With HISS + one-dimensional multiphonon theory with HSE06 coupling, we obtain for the N-Zn pair (N_{O}–Zn_{Ga}) in InGaZnO₄ (IGZO) (P2/m, No. 10) (with its cations ordered, on the O site with 1 Ga + 3 In neighbours at a mean 2.15 Å, net spin 1 μB at charge +3 and 2 μB at charge +2, in a metastable form at charge +2) (remark: it has rearranged away from the named sites; an unsure charge correction; from an extrapolated curve; near or past the s-wave limit, so it only shows fast capture; such values missed their lab check badly, and real capture can be far faster) an electron capture cross section by direct multiphonon emission at room temperature for the defect in charge state +3 of 1.1e-12 cm². With r2SCAN + one-dimensional multiphonon theory with HSE06 coupling, we obtain for a Mg atom occupying a Ti lattice site (Mg_{Ti}) in anatase titanium dioxide (net spin 1 μB at charge +1 and 0 μB at charge 0) (remark: the same atoms are lower as another defect; other routes probably dominate; such values missed their lab check badly, and real capture can be far faster) an electron capture cross section by direct multiphonon emission at room temperature for the defect in charge state +1 of 1e-21 cm². With HISS + one-dimensional multiphonon theory with HSE06 coupling, we obtain for a Sb atom occupying a Hf lattice site (Sb_{Hf}) in HfZrO₄ (HZO) (Pc, No. 7) (net spin 1 μB at charge 0 and 0 μB at charge -1) (remark: one charge is never the lowest (negative U); such values missed their lab check badly, and real capture can be far faster) an electron capture cross section by direct multiphonon emission at room temperature for the defect in charge state 0 of 3.6e-21 cm². With DD-r2SCAN + one-dimensional multiphonon theory with HSE06 coupling, we obtain for an In-vacancy complex (In_{Ge}–V_{Ge}) in diamond-cubic germanium (net spin 1 μB at charge -2 and 0 μB at charge -3) (remark: it has rearranged away from the named sites; depends on the cell's size; other routes probably dominate; such values missed their lab check badly, and real capture can be far faster) an electron capture cross section by direct multiphonon emission at room temperature for the defect in charge state -2 of 5.3e-21 cm². Calculations on the C-O pair (Cᵢ–Oᵢ) in 4H-silicon carbide (net spin 0 μB at charge +2 and 1 μB at charge +1) with HISS + one-dimensional multiphonon theory with HSE06 coupling (remark: such values missed their lab check badly, and real capture can be far faster) yield a σp (direct multiphonon, 300 K, q = +1) of 1.5e-20 cm². With r2SCAN + one-dimensional multiphonon theory with HSE06 coupling, we obtain for H at an interstitial site (Hᵢ) in zinc-blende ZnS (F4̄3m, No. 216) (net spin 1 μB at charge 0 and 0 μB at charge -1) (remark: one charge is never the lowest (negative U); such values missed their lab check badly, and real capture can be far faster) an electron capture cross section by direct multiphonon emission at room temperature for the defect in charge state 0 of 3.7e-16 cm². Calculations on a Pt atom occupying an Al lattice site (Pt_{Al}) in alpha-alumina (R3̄c, No. 167) (net spin 1 μB at charge +2 and 0 μB at charge +1) with HISS + one-dimensional multiphonon theory with HSE06 coupling (remark: such values missed their lab check badly, and real capture can be far faster) yield a σp (direct multiphonon, 300 K, q = +1) of 4.4e-19 cm². With HISS + one-dimensional multiphonon theory with HSE06 coupling, we obtain for the Hf-vacancy pair (Hf_{Ga}–V_{Ga}) in β-gallium oxide (on the Ga site with 4 O neighbours at a mean 1.84 Å and the Ga site with 4 O neighbours at a mean 1.84 Å, net spin 2 μB at charge +2 and 1 μB at charge +1) (remark: one charge is never the lowest (negative U); the pair isn't bound at some charges; the carrier changes its orbital on the way; one vibration describes it poorly; the host also self-traps holes; from an extrapolated curve; other routes probably dominate; the repulsion is overstated; such values missed their lab check badly, and real capture can be far faster) a σp (direct multiphonon, 300 K, q = +1) of 7e-21 cm². Calculations on an As atom occupying an O lattice site (As_{O}) in wurtzite zinc oxide (P6₃mc, No. 186) (net spin 0 μB at charge +5 and 1 μB at charge +4, in a metastable form at charge +5) with DD-r2SCAN + one-dimensional multiphonon theory with HSE06 coupling (remark: it has rearranged away from the named sites; one charge is never the lowest (negative U); the same atoms are lower as another defect; an unsure charge correction; one vibration describes it poorly; from an extrapolated curve; other routes probably dominate; such values missed their lab check badly, and real capture can be far faster) yield an electron capture cross section by direct multiphonon emission at room temperature for the defect in charge state +5 of 3.1e-14 cm². Calculations on Mn on In's site in bixbyite In2O3 (Ia-3) (on the In site with 6 O neighbours at a mean 2.19 Å, net spin 3 μB at charge +1 and 4 μB at charge 0, in a metastable form at charge +1) with DD-r2SCAN + one-dimensional multiphonon theory with HSE06 coupling (remark: from an extrapolated curve; other routes probably dominate; depends on where the coupling is taken; such values missed their lab check badly, and real capture can be far faster) yield an electron capture cross section by direct multiphonon emission at room temperature for the defect in charge state +1 of 1.7e-17 cm². Calculations on an As atom occupying a Zr lattice site (As_{Zr}) in monoclinic zirconia (P2₁/c, No. 14) (net spin 1 μB at charge 0 and 0 μB at charge -1) with HSE06 + one-dimensional multiphonon theory (remark: one charge is never the lowest (negative U); depends on where the coupling is taken; such values missed their lab check badly, and real capture can be far faster) yield an electron capture cross section by direct multiphonon emission at room temperature for the defect in charge state 0 of 1.2e-24 cm², an electron capture cross section by direct multiphonon emission at 450 K for the defect in charge state 0 of 1.9e-23 cm² and a Cn (300 K, direct multiphonon capture, defect charge q = 0 before capture) of 8.3e-18 cm³/s. With HISS + one-dimensional multiphonon theory with HSE06 coupling, we obtain for C on Si's site next to interstitial Cl in diamond cubic Si (Fd-3m) (net spin 0 μB at charge +1 and 1 μB at charge 0) (remark: from an extrapolated curve; near or past the s-wave limit, so it only shows fast capture; such values missed their lab check badly, and real capture can be far faster) an electron capture cross section by direct multiphonon emission at room temperature for the defect in charge state +1 of 9.7e-13 cm². Calculations on a native O interstitial (Oᵢ) in HfO₂ (hafnium oxide) (Pca2₁, No. 29) (net spin 1 μB at charge +1 and 0 μB at charge 0) with r2SCAN + one-dimensional multiphonon theory with HSE06 coupling (remark: one charge is never the lowest (negative U); from an extrapolated curve; such values missed their lab check badly, and real capture can be far faster) yield a σp (direct multiphonon, 300 K, q = 0) of 4.9e-18 cm². With HSE06 + one-dimensional multiphonon theory, we obtain for a Sc atom occupying a Mg lattice site (Sc_{Mg}) in rock-salt magnesium oxide (net spin 0 μB at charge +1 and 1 μB at charge 0) (remark: from an extrapolated curve; other routes probably dominate; such values missed their lab check badly, and real capture can be far faster) an electron capture cross section by direct multiphonon emission at room temperature for the defect in charge state +1 of 4.4e-19 cm², an electron capture cross section by direct multiphonon emission at 150 K for the defect in charge state +1 of 3.5e-19 cm², an electron capture cross section by direct multiphonon emission at 450 K for the defect in charge state +1 of 8.9e-19 cm², a Cn (300 K, direct multiphonon capture, defect charge q = +1 before capture) of 8.7e-12 cm³/s and an Eσ for electron capture near 300 K, initial charge state q = +1 of 0.04 eV. Calculations on the vacancy-H pair (V_{Si}–Hᵢ) in zinc-blende SiGe (an ordered alloy, net spin 2 μB at charge -1 and 1 μB at charge -2) with r2SCAN + one-dimensional multiphonon theory with HSE06 coupling (remark: the spin is unsure; from an extrapolated curve; other routes probably dominate; such values missed their lab check badly, and real capture can be far faster) yield a σp (direct multiphonon, 300 K, q = -2) of 4.2e-21 cm². With DD-r2SCAN + one-dimensional multiphonon theory with HSE06 coupling, we obtain for a Pd atom occupying an Al lattice site (Pd_{Al}) in wurtzite aluminum nitride (net spin 1 μB at charge +2 and 2 μB at charge +1) (remark: other routes probably dominate; such values missed their lab check badly, and real capture can be far faster) a σp (direct multiphonon, 300 K, q = +1) of 3.2e-20 cm². Calculations on Pt at an interstitial site (Ptᵢ) in zinc-blende gallium arsenide (net spin 1 μB at charge +1 and 0 μB at charge 0) with HISS + one-dimensional multiphonon theory with HSE06 coupling (remark: from an extrapolated curve; near or past the s-wave limit, so it only shows fast capture; such values missed their lab check badly, and real capture can be far faster) yield a σp (direct multiphonon, 300 K, q = 0) of 7.5e-14 cm². With DD-r2SCAN + one-dimensional multiphonon theory with HSE06 coupling, we obtain for the Ge-vacancy pair (Ge_{Si}–V_{O}) in quartz (silica) (P3₂21, No. 154) (net spin 0 μB at charge 0 and 1 μB at charge -1) (remark: the same atoms are lower as another defect; from an extrapolated curve; such values missed their lab check badly, and real capture can be far faster) an electron capture cross section by direct multiphonon emission at room temperature for the defect in charge state 0 of 2.4e-15 cm². Calculations on H at an interstitial site (Hᵢ) in hexagonal boron nitride (net spin 1 μB at charge 0 and 0 μB at charge -1) with r2SCAN + one-dimensional multiphonon theory with HSE06 coupling (remark: one charge is never the lowest (negative U); other routes probably dominate; such values missed their lab check badly, and real capture can be far faster) yield a σp (direct multiphonon, 300 K, q = -1) of 8.6e-18 cm². Calculations on C on Si's site next to Ti on Si's site in β-Si3N4 (P63/m) (net spin 1 μB at charge -1 and 0 μB at charge -2, in a metastable form at charge -2) with HSE06 + one-dimensional multiphonon theory (remark: it has rearranged away from the named sites; a lower electronic state was found; the carrier changes its orbital on the way; one vibration describes it poorly; from an extrapolated curve; such values missed their lab check badly, and real capture can be far faster) yield an electron capture cross section by direct multiphonon emission at room temperature for the defect in charge state -1 of 5.8e-18 cm², an electron capture cross section by direct multiphonon emission at 150 K for the defect in charge state -1 of 8.5e-19 cm², an electron capture cross section by direct multiphonon emission at 450 K for the defect in charge state -1 of 1.3e-17 cm², a Cn (300 K, direct multiphonon capture, defect charge q = -1 before capture) of 8e-11 cm³/s and an Eσ for electron capture near 300 K, initial charge state q = -1 of 0.06 eV. Calculations on Fe on Zn's site in zinc-blende ZnSe (F-43m) (net spin 5 μB at charge +1 and 4 μB at charge 0) with HSE06 + one-dimensional multiphonon theory (remark: such values missed their lab check badly, and real capture can be far faster) yield a σp (direct multiphonon, 300 K, q = 0) of 1.2e-15 cm², a σp (direct multiphonon, 150 K, q = 0) of 1.9e-15 cm², a σp (direct multiphonon, 450 K, q = 0) of 8.2e-16 cm², a Cp (300 K, direct multiphonon capture, defect charge q = 0 before capture) of 1.4e-08 cm³/s and a local Arrhenius activation energy of the cross-section for capturing a hole at charge 0, near 300 K of -0.02 eV. Calculations on H at an interstitial site (Hᵢ) in 2H-tungsten diselenide (net spin 0 μB at charge +1 and 1 μB at charge 0) with HSE06 + one-dimensional multiphonon theory (remark: from an extrapolated curve; near or past the s-wave limit, so it only shows fast capture; such values missed their lab check badly, and real capture can be far faster) yield an electron capture cross section by direct multiphonon emission at room temperature for the defect in charge state +1 of 4.1e-13 cm², an electron capture cross section by direct multiphonon emission at 150 K for the defect in charge state +1 of 7.4e-13 cm², an electron capture cross section by direct multiphonon emission at 450 K for the defect in charge state +1 of 2.7e-13 cm², a Cn (300 K, direct multiphonon capture, defect charge q = +1 before capture) of 7.3e-06 cm³/s and an Eσ for electron capture near 300 K, initial charge state q = +1 of -0.03 eV. Calculations on a Pt atom occupying a Ga lattice site (Pt_{Ga}) in cubic gallium phosphide (net spin 0 μB at charge -1 and 1 μB at charge -2) with r2SCAN + one-dimensional multiphonon theory with HSE06 coupling (remark: the spin is unsure; a lower electronic state was found; the carrier changes its orbital on the way; other routes probably dominate; such values missed their lab check badly, and real capture can be far faster) yield an electron capture cross section by direct multiphonon emission at room temperature for the defect in charge state -1 of 9.2e-22 cm². With DD-r2SCAN + one-dimensional multiphonon theory with HSE06 coupling, we obtain for the Fe-vacancy pair (Fe_{Ga}–V_{N}) in wurtzite gallium nitride (P6₃mc, No. 186) (net spin 4 μB at charge 0 and 3 μB at charge -1) (remark: a real capture probably passes through an excited state; other routes probably dominate; such values missed their lab check badly, and real capture can be far faster) an electron capture cross section by direct multiphonon emission at room temperature for the defect in charge state 0 of 1.5e-18 cm².